* Mg$_7$Fe$_2$O$_9$ (C2/m): r²SCAN+U total magnetic moment per atom 0.00 μ_B/atom